low-density non-crystalline InGaZnO4 (mass density 4.75 g/cm³), O atom (neighbours Zn at 1.92 Å (which has 3 O), Zn at 2.02 Å (4 O), Zn at 2.11 Å (4 O), In at 2.12 Å (5 O); 3.0 Å from the defect) at an O vacancy holding one H (charge +1; as H on metal; the missing O was bonded to 1 Ga and 2 Zn; nearest metals Ga at 1.8 Å, Zn at 2.1 Å, Zn at 2.8 Å, In at 3.1 Å and Ga at 3.7 Å); HSE06 ΔSCF on r2SCAN geometries (remark: not checked against measurements; a learned potential made the glass; without the cell's charged background, about 0.2 eV higher per unit of positive charge); oxygen 1s core-level binding energy minus its mean value in the film without defects: 0.28 eV
gaseous Nb(NEt2)3⁺, doublet, rearranged, cation of: tris(diethylamido)niobium; ωB97X-D3(BJ); distance between the closest pair of niobium and nitrogen atoms: 1.910 Å
isolated system of one neutral iron atom and one neutral selenium atom, lowest potential curve found, separated-atom asymptote set to zero; scalar-relativistic CCSD(T) (remark: not checked against measurements); interaction energy at a separation of 1.6 Å: 3.370 eV; interaction energy at a separation of 1.8 Å: -0.986 eV; interaction energy at a separation of 2 Å: -2.346 eV
reaction IrF6* + B* → IrF5* + BF* on the Ir(111) surface; optB88-vdW//rev-vdW-DF2 (remark: this method puts whole depositions too far uphill); energy of reaction with all species adsorbed separately: -2.81 eV
the reaction Al(CH2CHCH2)Cl* → AlCl* + CH2CHCH2* on Al/Rh-terminated RhAl(110); harmonic transition-state theory on RPBE//rev-vdW-DF2; log10 k_fwd (s⁻¹) at 200 °C: 8.3; log10 k_fwd (s⁻¹) at 300 °C: 8.9; log10 k_fwd (s⁻¹) at 400 °C: 9.4; log10(k_rev/s⁻¹) at 300 °C, per site at unit coverages: 6.5
LiNbO3 (lithium niobate) (#161), LiNbO3-type structure, in hydrostatic tension; r²SCAN (remark: not checked against measurements; in r2SCAN an instability sets in before the peak); theoretical strength in hydrostatic tension at the first true-stress peak: 9.43 GPa; mean linear strain ε_eng at σ_peak: 6 %; ideal strength normalized by the triaxial modulus 3B: 0.026
aqueous conversion of [MoOF(OH)3]⁻ (distorted square pyramidal, doublet) to [MoOF(OH)3(H2O)]⁻ (octahedral, doublet), water gained or lost referenced to the liquid; ωB97M-V/SMD//B3LYP-D4 with no outer waters (remark: not checked against measurements); ΔG° at 25 °C: 15.4 kJ mol⁻¹
TiC(100)-supported Cu_4 cluster (bare support), lowest-energy flat-lying configuration; r2SCAN+rVV10; shortest Cu-Cu distance in the cluster: 2.38 Å; shortest adsorbate–C(surface) distance: 1.91 Å; net Bader charge of the cluster: 0.30 e; Σm_Hirshfeld over the cluster atoms (spin only): 0.0 μB; metal–support adhesion energy of the whole cluster, with the free cluster held in its adsorbed shape (positive if bound): 7.49 eV
antipolar orthorhombic (Pbca) Hf0.5Zr0.5O2 with La on 6.25% of the cation sites and compensating vacancies on 1.56% of the O sites, clamped to the polar phase's (111) plane at -3% biaxial strain, in its own lowest orientation, one quasi-random Hf15Zr15La2O63 cell; r2SCAN+rVV10; Bader charge of La (average): 2.12 e; Bader charge of Hf (average): 2.72 e; Bader charge of Zr (average): 2.67 e; Bader charge of O (average): -1.35 e
clean (110) facet of W, reaction HfCp2Me2 → Hf(C5H5)2Me* + Me* (HfCp2Me2 = bis(cyclopentadienyl)dimethylhafnium) at a full inhibitor layer of 3-hexyne (bound by hexyne → C6H9* + ½ H2; 3.4 per nm²), less one molecule per cell,, 1.48 nm² surface unit cell; r2SCAN+rVV10 (remark: not checked against measurements; from a constrained structure, not a true saddle); transition-state energy relative to the separated reactants: 1.86 eV; activation energy Ea referenced to the adsorbed state: 2.67 eV; shift of the transition-state energy by the inhibitor, inhibited less uninhibited surface, each at its best site: 4.26 eV
C2H4 adsorbed on Ru(0001), with a full layer of H in fcc hollows, coverage 0.99 per nm², intact; r2SCAN+rVV10; Q_Bader(adsorbate), net: 0.01 e; work function change upon adsorption: -0.10 eV
monoclinic (P21/c) ZrO2 with Ni on 6.25% of the cation sites and compensating vacancies on 3.12% of the O sites, stress-free, one quasi-random Zr30Ni2O62 cell; r2SCAN+rVV10 (remark: not checked against measurements); energy difference from the polar Pca2_1 phase, E − E(Pca2_1): -39.4 meV per formula unit
amorphous Si44N62H26 (a model of SiN:H at 20 at.% H concentration), one H2O molecule, bottleneck geometry for a single cell: centre to nearest atom of the empty glass 0.62 Å, shortest guest–glass separation H···H 1.40 Å; r2SCAN+rVV10 (remark: the glass is a bond-switching model; for the intact gas, which may also react with the glass); length of the diffusive jump over the energy barrier: 2.8 Å; largest net atomic displacement in the glass network on barrier crossing: 1.8 Å; migration energy Em for that individual jump from its shallower side, computed with coarser settings: 0.10 eV; ETS − E(deeper site) for that single hop at coarser settings: 2.33 eV
clean (100)-oriented TiN surface, tetrakis(dimethylamido)hafnium adsorbed on a full inhibitor layer of pyridine (bound by pyridine → C5H4N* + ½ H2; 4.5 per nm²), less one molecule per cell,, lateral cell area 1.78 nm², under 10 Pa of gas; transition-state theory on r2SCAN+rVV10 (remark: not checked against measurements; its electronic state is in doubt; with estimated vibrations); log10(θ) at adsorption-desorption equilibrium for the intact molecule, 250 °C, reactions ignored: -9.3
hafnon (hafnium silicate), hydrogen–silicon defect pair (H_i–Si_Hf), charge +1, C1 symmetry, local vibrational mode: the 2nd highest of 3, a bend or wag of H across its bond to O; r²SCAN; harmonic wavenumber shift Δν for ¹⁸O-for-¹⁶O substitution at one oxygen atom 1.00 Å from the defect's hydrogen: -3.4 cm-1
amorphous AlN, one H2 molecule, at one cell's lowest site, centred 2.25 Å from the nearest atom of the undisturbed glass, closest contact H to N 2.01 Å; r2SCAN on r2SCAN+rVV10 geometries (remark: not checked against measurements; a learned potential made the glass; for the intact gas, which may also react with the glass); binding energy of the dissolved species in the host (free gas as zero, negative if bound): 0.69 eV
single Hf atom on freestanding monolayer 1H-WS2 with one W and three adjacent S atoms removed from the upper face, adsorbed from above; r2SCAN+rVV10; Hf Bader charge: 1.64 e; m_Hirshfeld(Hf): 0.28 μB; net spin moment: 2 μB; shortest Hf–S distance d_min: 2.44 Å; shortest Hf–W distance d_min: 3.09 Å
gaseous WO2Br⁻, singlet, anion of: bromodioxotungsten; ωB97X-D3(BJ); ZPVE: 0.171 eV
CH(ads) on Mo(111); rev-vdW-DF2; adsorbate net charge from Bader charge analysis: -1.03 e; work-function difference between the surface with and without the adsorbate, one adsorbate per 1.2 nm²: -0.08 eV; top harmonic vibrational frequency of the adsorbed species: 2900 cm-1
aqueous cleavage of the Ge-Cl bond of Ge(OH)3-Cl by H2O2 (keeping its O-O bond), 3 additional explicit H₂O, etchant at 1 mol L⁻¹, associative reaction path; PBE0-D3(BJ)/SMD//B3LYP-D4 (remark: this method missed its lab check); largest free energy barrier at 25 °C measured from the reactants or any preceding minimum: 44.7 kJ mol⁻¹; log10 of the pseudo-first-order Eyring rate constant per bond in s⁻¹ at 25 °C and 1 mol/L etchant: 5.0
the gas-phase ion-pair formation e⁻ + GeH3(NEtMe) → GeH2(NEtMe)⁺ + H⁻ + e⁻; CCSD(T)//ωB97X-D3(BJ) (remark: not checked against measurements); thermochemical onset at 0 K: 8.97 eV
fluorite-type CoSi2 (Fm-3m), Mo migration by the vacancy mechanism, path: the lowest for long-range travel, on Co's site, paired with a vacancy of Co; GGA-PBEsol (remark: not checked against measurements); minimum eigenvalue of ΔPij = Pij(saddle) − ⟨Pij(ground state)⟩, averaged over orientations, P being the elastic dipole tensor (positive for expansion): -1.5 eV; middle principal value of the elastic dipole difference between the transition state and the orientational average of the ground state, positive for expansion: 7.1 eV; largest principal value of the saddle-point elastic dipole tensor relative to the orientationally averaged ground-state dipole tensor (positive for lattice expansion): 12.6 eV
antipolar orthorhombic (Pbca) HfO2 with W on 6.25% of the cation sites and compensating vacancies on 3.12% of the cation sites, stress-free, one quasi-random Hf29W2O64 cell; GGA-PBEsol (remark: not checked against measurements); minimum pseudocubic lattice parameter: 4.975 Å; pseudocubic lattice parameter bpc, with apc ≤ bpc ≤ cpc: 5.038 Å; longest cell edge in the pseudocubic setting: 5.206 Å
gas-phase dissociative electron attachment e⁻ + InHMeCl → InMeCl + H⁻; PBE0-D3(BJ)//ωB97X-D3(BJ) (remark: not checked against measurements); thermochemical onset at 0 K: 2.17 eV